Simulation summary

crystal & case & functional & remark & change in the cell's dipole moment on adsorption (positive if its positive end points outward) [e Å] & change in work function on adsorption [eV] & zero-point correction to the adsorption energy [eV] & harmonic entropy of adsorption (250 °C, 1 bar) [J/(mol K)] \\
\hline
clean (100)-oriented TiN surface & H2O adsorbed on a full inhibitor layer of butylphosphonic acid (bound by BuPO3H2 → PC4H10O3* + ½ H2; 5.6 per nm²), 1.78 nm² of surface per supercell & r2SCAN+rVV10 & its electronic state is in doubt & 0.19 & -0.19 & 0.03 & -89 \\